PBEsol on HSE06 geometries gives O<sub>i</sub> in m-HfO<sub>2</sub> (charge -1, spin 1/2, about C1 symmetry, nucleus: Hf with 7 O at 2.05 to 2.25 Å, 3.17 Å from the atom with the most spin) (remark: this charge is never the stable one; the isotropic part lacks core polarization) an isotropic ¹⁷⁷Hf hyperfine coupling a of -9.44 MHz and an axial ¹⁷⁷Hf hyperfine coupling b (A∥ = a + 2b) of -0.32 MHz.